First-principles data

| Compound | Symmetry | System | Method | Calculated electronic band gap [eV] |
|---|---|---|---|---|
| Zr3TiC2Pb2 | P3m1 | - | HSE06 hybrid DFT | 0.0 |
| Ta3HfO8 | No. 65 | - | r2SCAN meta-GGA | 0.0 |
| Ti2NbMoSe8 | Cm | +1.5% biaxial strain in the (100) plane | rVV10 | 0.0 |
| YSc2InN | No. 123 | under biaxial strain of +3% in the (100) plane, other dimensions fixed | OFR2 | 0.0 |
| ZnLuAlSe4 | I-4 | - | DSH | 3.9 |
| Mg2CdS2Te | No. 36 | (001) plane strained biaxially by +3% | HSE06 hybrid DFT | 2.8 |
| Pb3HgTe4 | C2/c | P1 order with 42% unlike pairs | MGGAC | 0.4 |
| K3AuS2 | R32 | - | HSE12s | 2.4 |